Computed values

Ti_Si substitutional defect at the (112) symmetric [1-10]-tilt grain boundary in C11b WSi2, 0.82 nm² per solute atom by GGA-PBEsol (remark: not checked against measurements; the solute relaxes over 1 Å off that site) -> energy change on moving the solute from a substitutional site in bulk WSi2 to the most stable segregation site -1.51 eV
(501)[010] symmetric tilt grain boundary in θ-CuAl2 by r²SCAN (remark: not checked against measurements) -> excess energy of the grain boundary per unit area 0.432 J/m2, boundary excess volume Vxs per unit area -0.05 Å
H on O's site in a stack of amorphous Al2O3 between TiN(001) electrodes, 1.9 Å from the electrode's outer plane at interface 1, at a site bonded to 3 Al + 1 Ti, 8.6×10¹³ per cm² by GGA-PBEsol (remark: one site in one model; includes another atom's leaving its site) -> Bader electrons gained by the electrode from the defect 0.74, Bader effective charge of the H atom (negative = electrons gained) -0.77 e
bare GaAs(110), N atom (in C6H18HfN3; bonded to 2 C and Hf, and to Ga of the surface) of the adsorbed product of the step Hf(NMe2)4 → Hf(NMe2)3* + NMe2*, coverage 0.74 per nm² by r2SCAN on r2SCAN+rVV10 geometries (remark: the product may have lower forms) -> net Bader charge of the nitrogen atom in the ground state -1.26 e, Bader atomic charge q(N) in the core-hole final state, hole charge counted -1.21 e, adsorbate's uptake of Bader electrons in response to core ionisation (overstates the charge transfer) 0.30
Si(111), with one H on each top Si atom, etch step (*Si)3SiH + I(g) → (*Si)3Si• + HI(g) (I• taking H), 1.15 nm² cell by HSE06-D3(BJ)//r2SCAN+rVV10 with a ωB97M-V cluster correction (remark: not checked against measurements; the product is barely a minimum) -> desorption energy E_des of the volatile product 0.26 eV
reaction Ir(EtCp)(CO)2* → Ir(cyclo[C(CHCH3)CHCHCHCH])(CO)2* + H* on Ir(111) by rev-vdW-DF2 (remark: this method missed its lab check) -> energy barrier for the surface reaction from the adsorbed initial state 0.57 eV, transition-state energy referenced to the vapor-phase reactant -3.07 eV
the aqueous cleavage of the B-N bond of B(OH)2-NHBH2 (a cluster model of boron nitride) by water (helped by H3PO4), 3 further explicit waters, etchant at 1 mol/L, associative path by ωB97M-V/SMD//B3LYP-D4 (remark: this method missed its lab check) -> product complex (PC) electronic energy relative to infinitely separated reactants -64.8 kJ mol⁻¹
WCl6(ads) on a-Al2O3, OH site density 7.2 /nm², undissociated, 0.90 molecules/nm² by r2SCAN+rVV10 (remark: one small patch, and a learned potential made the glass; the surface is metastable, as it has a lower form; a bond of the surface opens) -> adsorption-induced deformation energy of the surface 0.02 eV, ΔE_def of the adsorbate 0.02 eV, interaction energy of the deformed adsorbate and surface -0.89 eV, nonlocal correlation contribution to the adsorption energy (dispersion) -0.52 eV
polar orthorhombic (Pca21) ZrO2 with La on 12.5% of the cation sites and Ta on 12.5% of the cation sites, fully relaxed, single Zr24La4Ta4O64 SQS by r2SCAN+rVV10 (remark: the polar phase is strongly distorted) -> V/N_cation 35.55 Å³, mean anion polar displacement (fluorite reference) 0.170 Å
cyclo[C(CHC)CCCHCH]* → CCHCHC(C)CHC* on Ru(0001) by harmonic transition-state theory on optB88-vdW//rev-vdW-DF2 (remark: the same calculation in rev-vdW-DF2 missed its lab check on barriers) -> log10 of the forward rate coefficient in s⁻¹ at 200 °C 10.9, log10 of the forward rate coefficient in s⁻¹ at 300 °C 11.5, log10 of the forward rate coefficient in s⁻¹ at 400 °C 11.9, log10 kr (s⁻¹) for the reverse reaction at 300 °C 3.7
amorphous TiO2, reaction Ti-O + HF → Ti-F + H-O of one molecule with one Ti-O bond, at one 1.79 Å bond picked for a low product, with the attacked Ti bonded to 5 O, and the leaving O to 2 Ti at an angle of 138° to the bond by r2SCAN+rVV10 (remark: barely checked against measurements; a learned potential made the glass; other bonds change too; probably about 0.2 eV too low, to judge by coupled cluster on molecules; the search is unsure in glasses with a metal; the attacked bond doesn't fully break) -> saddle-point energy (isolated molecule + pristine glass taken as zero) 0.25 eV, transition-state energy above the molecule's lowest state beside the bond 0.62 eV
NbN (space group Fm-3m, #225), tensile loading in the [111] direction, uniaxial stress state by GGA-PBEsol (remark: the same calculation in r2SCAN missed its lab check; in r2SCAN the structure is unstable, or nearly so, even before it's strained; another distortion may set in much earlier; earlier instabilities weren't tested) -> tensile σ_ideal (first true-stress peak) 102.3 GPa
gaseous SiClI3, name: chlorotriiodosilane by ωB97M-V//ωB97X-D3(BJ) -> I 5p component of the MO hosting the attached electron after geometry relaxation of the anion 53 %, Si 3s component of the MO hosting the attached electron after geometry relaxation of the anion 28 %, Si 3p component of the MO hosting the attached electron after geometry relaxation of the anion 12 %, r.m.s. radius of the attached electron's orbital in the geometry-optimised anion 2.7 Å
monoclinic HfO2 (space group P21/c), Cu on Hf's site, charge -2, spin 1/2, about C1 symmetry, nucleus: O with 1 Cu at 1.96 Å and 3 Hf at 2.12 to 2.23 Å, 1.96 Å from the atom with the most spin by HSE06 -> isotropic ¹⁷O hyperfine constant A_iso -33.0 MHz, ¹⁷O axial hyperfine parameter b with A∥ = a + 2b -8.36 MHz, ¹⁷O quadrupole coupling constant -1.26 MHz, EFG asymmetry (Vxx − Vyy)/Vzz 0.29, ∫(ρ↑ − ρ↓) dV over the atom's Voronoi cell 0.044 electrons, PAW-sphere s spin population of the atom 0.004 electrons
gas-phase dissociative ionization e⁻ + InH3(NCMe) → InH2(NCMe)⁺ + H + 2 e⁻, NCMe: acetonitrile by ωB97M-V//ωB97X-D3(BJ) (remark: not checked against measurements) -> thermodynamic threshold (T = 0 K) 8.47 eV
near-interface oxygen vacancy in a-HfO2/a-In2O3, 5.4 Å into the amorphous HfO2 from interface 1, total charge 0, reaction: the O vacancy + H2 → 2 H on its cations by r²SCAN (remark: one path at one site in one model; may include a change elsewhere in the stack; the reactants have a lower arrangement; only H's modes are counted; not checked against measurements) -> ΔE_ZPE‡ (forward, H) -0.029 eV, ΔE_ZPE‡ (forward, D) -0.021 eV, zero-point contribution to the barrier of the back reaction with hydrogen -0.060 eV, zero-point contribution to the barrier of the back reaction with deuterium -0.043 eV, ZPE correction to the reaction energy (H) 0.031 eV, zero-point vibrational energy (ZPVE) correction to the energy of reaction, deuterium case 0.022 eV
α-cristobalite SiO2(101) with 4.9 Si-CH3 per nm², band of the antisymmetric deformation of CH3 bonded to Si (16 modes per cell), 1.6 nm² surface cell by GGA-PBEsol (remark: not checked against measurements) -> integrated IR absorption intensity per cell, polarised along the surface normal 4.1 km/mol
C6H6 adsorbed on Mo(110) by optB88-vdW//rev-vdW-DF2 (remark: the same calculation in rev-vdW-DF2 missed its lab check on binding energies) -> Gibbs adsorption energy within the harmonic approximation at 200 °C and 10 Pa -1.16 eV, Gibbs adsorption energy within the harmonic approximation at 300 °C and 10 Pa -0.90 eV, Gibbs adsorption energy within the harmonic approximation at 400 °C and 10 Pa -0.65 eV
Al (space group Fm-3m), Rh on Al's site at the top of the slip by 1/6[11-2] on (111) by r²SCAN (remark: not checked against measurements) -> segregation energy at the site closest to the fault plane (negative = bound) 0.039 eV, ΔE_seg (most favorable site near the fault, negative = segregation favored) -0.051 eV, Δγ per 1% of sites (dilute random solution estimate) 3.0 mJ/m²
wurtzite-structure GaN containing 4.17 at.% lithium and 4.17 at.% niobium relative to total cations, fully relaxed, single Ga44Li2Nb2N48 SQS by r2SCAN+rVV10 -> effective coordination number of N 4.0, mean bond length at N sites 1.948 Å
amorphous InGaZnO4, O atom (bonded to 3 In and 1 Ga; 3.78 Å from the defect) at interstitial H (charge +1; as a hydroxyl; nearest metals Ga at 2.4 Å, Ga at 2.5 Å, Zn at 2.7 Å, Ga at 3.0 Å and Ga at 3.1 Å) by r²SCAN (remark: not checked against measurements; a learned potential made the glass; without the cell's charged background, about 0.2 eV higher per unit of positive charge; with the core hole its sign may differ) -> O 1s binding energy shift without final-state effects, relative to the O average in the defect-free film 0.06 eV, change in the atom's initial-state O 1s binding energy on introducing the defect 0.14 eV
amorphous mixed oxide of indium, gallium and zinc in the atomic proportions 4:1:1, O atom (neighbours In at 2.06 Å (which has 6 O), In at 2.08 Å (6 O), In at 2.11 Å (6 O)), pristine, quenched model 3, 1 eV broadening, energies calibrated against the measured ZnO peak by r2SCAN with a full core hole (remark: not checked against measurements; a learned potential made the glass) -> O K-edge absorption intensity at the top of peak 1 of 2 (as a cross section) 0.73 Mb, absolute height of the 2nd of 2 peaks in the oxygen K-edge absorption spectrum 0.89 Mb
reaction 1.321 TaSi2(s) + TaI5(g) → 0.4643 Ta5Si3(s) + 5/4 SiI4(g) by RPBE//rev-vdW-DF2 (remark: this method missed its lab check, putting depositions too far uphill) -> ΔE_rxn (electronic) -0.20 eV, ΔG_rxn (200 °C, each gas at 1 bar) -0.38 eV, ΔG_rxn (300 °C, each gas at 1 bar) -0.41 eV, ΔG_rxn (400 °C, each gas at 1 bar) -0.44 eV
monoclinic CoSb2 (space group P21/c), r2SCAN structure, axes b < a < c by HSE06 -> ratio λ/⟨σ⟩ of mean free path to direction-averaged conductivity (constant λ) 89.7 ×10⁻¹⁶ Ω m²